DFT-PBEsol gives Zr$_{2}$CoGa intermetallic (P2$_{1}$/m) a near-Fermi-level density of states (DOS, window half-width ≈ 0.4 eV) of 0.860 states/eV per atom.
r2SCAN+D3(BJ) gives a two-dimensional crystal of thallium oxychloride (Pmmn) (2 ML) an electron affinity (EA) of 6.55 eV.
r2SCAN0 gives In$_\text{Ga}$ (site 4 of 7) in ordered Ga$_{0.875}$Al$_{0.125}$Se$_{0.625}$S$_{0.375}$ (P3m1) (substitution level 1/21) a calculated largest E$_{g}$ near the Fermi energy of 2.812 eV and a calculated gap between the highest occupied and lowest unoccupied levels of 2.812 eV.
DFT-PBEsol gives Co$_\text{Ir}$ in fcc iridium (Fm-3m) (3.7% Co substitution) a length of lattice vector a of 3.819 Å, an average of the 12 shortest interatomic distances from the doping site of 2.684 Å and a ΔV$_{atom}$/V$_{atom}$ of -0.873 %.
DFT-r2SCAN predicts that Pd$_\text{Pt}^{×}$ in HfPtPdCu intermetallic (I-4m2) (periodic cell with 32 atoms) has an avg. 1NN radial relaxation around the defect (+ outward, − inward) of -0.001 Å and a maximum change in position of a host atom of 0.012 Å.
DFT-PBEsol gives HfMoN2 (P-6m2) a near-Fermi-level density of states (DOS, window half-width ≈ 0.4 eV) of 0.440 states/eV per atom.
DFT-r2SCAN predicts that the (11-20) surface of Nb2GaC MAX phase (P63/mmc) (6.2 Å film) has a work function φ of 3.49 eV.
SevenNet-l3i5+D3(BJ) (machine-learned potential) gives K$_{2}$RbTlCd$_{2}$Si$_{2}$S$_{8}$ (P222) a volume of 24.3 Å³/atom.